DFT results

## pyrite-type MgSe2
r2SCAN results
mean net atomic charge of Mg from Bader analysis: 1.67 e
mean net atomic charge of Se from Bader analysis: -0.83 e

## K2RuBr6 (space group C2/m)
r²SCAN+rVV10 results
splitting between the top valence band and the next same-spin band: 0.08 eV

## Ba3CoSn2O9 (space group P-3m1, #164)
r²SCAN+U results
density-of-states mass of conduction electrons: 6.2 mₑ
conduction-band effective DOS at room temperature: 3.9e+20 per cm³
energy offset of the next same-spin conduction band: 0.02 eV
mh: 2.1 mₑ
mh* (DOS): 3.5 mₑ
effective density of states for holes at room temperature: 1.7e+20 per cm³

## Tc3Ru (space group P6_3/mmc, #194)
r2SCAN results
main component Vzz of the EFG tensor at Tc: -2.57 ×10²¹ V/m²
η of the EFG at Tc: 0.59
absolute value of eQV_zz/h at the technetium nucleus: 8.01 MHz
highest ν_NQR(Tc): 1.30 MHz
main component Vzz of the EFG tensor at Ru: -0.59 ×10²¹ V/m²
η of the EFG at Ru: 0.00

## MgFe4Rh5 (space group P4/mmm, #123)
r2SCAN results
plasma frequency: 4.73 eV
RMS Fermi velocity: 5.00 ×10⁵ m/s
product of electrical resistivity ρ and carrier mean free path λ: 16.7 ×10⁻¹⁶ Ω m²
minimum unscreened plasma frequency: 3.57 eV
highest plasma frequency ωp in any direction: 5.21 eV
electrical resistivity times electron mean free path (ρ·λ) for transport along the best axis: 12.8 ×10⁻¹⁶ Ω m²

## LaPt3Ge (space group Cmcm, #63)
r2SCAN results
D(EF): 0.45 per eV per atom

## La2CoCuAu (space group Cmcm)
r2SCAN results
V/N: 24 A^3/atom

## BaLaIr4Ge4 (space group P4/mmm)
r2SCAN results
V/N: 20 A^3/atom